Within r2SCAN+U, Mg₂Mn₃O₈ (space group C2/m) is found to have a stiffness coefficient c44 of 106 GPa, a stiffness coefficient c55 of 51.0 GPa, a stiffness coefficient c66 of 38.2 GPa, a stiffness coefficient c15 of 24.4 GPa, a stiffness coefficient c25 of -12.1 GPa and a stiffness coefficient c35 of -74.2 GPa.

CaNiGa (space group P4/nmm) was studied in r2SCAN, where its unscreened plasma energy of the conduction electrons equals 4.31 eV, its minimum unscreened plasma energy over polarizations equals 2.89 eV, its lowest-energy plasmon equals 12.89 eV, its localised surface plasmon Q factor (−ε1/ε2) for 633 nm light equals 0.41, its solar-weighted absorptance of an optically thick sample equals 41 % and its fraction of daylight transmitted by a 10-nm-thick film equals 39 %.

P₂Pd₇Sn (space group I4/mmm) was studied in r2SCAN, where its atomic volume equals 16 A^3/atom.

Au₃CuZn (space group C2/c) was studied in r2SCAN, where its real part of the dielectric function at 633 nm equals -15 and its imaginary part of the dielectric constant at a wavelength of 633 nm equals 3.8.

Within r2SCAN+SOC, Cs3Pb2Br4Cl3 (space group Imm2) is found to have a VB spin splitting of 0.00 meV, a valence-band linear Rashba/Dresselhaus spin-splitting coefficient of 0.10 eV Å, a conduction-electron spin splitting of 8 meV and a conduction-band spin-splitting coefficient α of 0.34 eV Å.

Within r2SCAN, CrO₆PoSc (space group P3̄1c) is found to have a distance between the nearest chromium and oxygen atoms of 1.94 Å, a distance between the nearest polonium and oxygen atoms of 2.10 Å and a distance between the nearest scandium and oxygen atoms of 2.15 Å.

Within r2SCAN+rVV10, CsPuGeS3 (space group P21/m) is found to have a ΔHf of -1.4 eV/atom.

Ag₂Ga₃La₂ (space group C2/m) was studied in r2SCAN, where its La 5d orbital occupancy per atom equals 2.2, its mean energy of the filled lanthanum 5d states measured from the Fermi level equals -1.94 eV, its La 4f orbital occupancy per atom equals 0.1, its mean energy of the filled lanthanum 4f states measured from the Fermi level equals -1.60 eV, its Ag 4d orbital occupancy per atom equals 9.7 and its mean energy of the filled silver 4d states measured from the Fermi level equals -5.18 eV.

Within r2SCAN, C₂MoSc₂ (space group C2/c) is found to have a ΔHf of -0.6 eV/atom.

CsRbPdS2 (space group Imm2) was studied in r2SCAN+rVV10, where its formation energy relative to the convex hull equals 10 meV per atom, its energy of cohesion equals 3.51 eV/atom and its crystal density equals 4.72 g/cm^3.

Co₅V₃ (space group Cmmm) was studied in r2SCAN, where its V 3d orbital occupancy per atom equals 4.0, its mean energy of the filled vanadium 3d states measured from the Fermi level equals -2.13 eV, its Co 3d orbital occupancy per atom equals 7.7 and its mean energy of the filled cobalt 3d states measured from the Fermi level equals -2.80 eV.

Within r2SCAN+U, O₄TaV (space group Cmmm) is found to have a stiffness coefficient c11 of 545 GPa, a stiffness coefficient c12 of 28.2 GPa, a stiffness coefficient c13 of 158 GPa, a stiffness coefficient c22 of 361 GPa, a stiffness coefficient c23 of 179 GPa and a stiffness coefficient c33 of 467 GPa.